{"compound": "Al(Me-amd)(C2H5)2* on mixed Al/Ru-terminated RuAl(110)", "system": "Me-amd: N,N'-dimethylacetamidinate", "method": "detailed balance with unit sticking on optB88-vdW//rev-vdW-DF2", "remark": "the same calculation in rev-vdW-DF2 missed its lab check on binding energies", "desorption rate constant at 200 °C, log10(k/s⁻¹)": -2.4, "desorption rate constant at 300 °C, log10(k/s⁻¹)": 1.8, "desorption rate constant at 400 °C, log10(k/s⁻¹)": 4.8}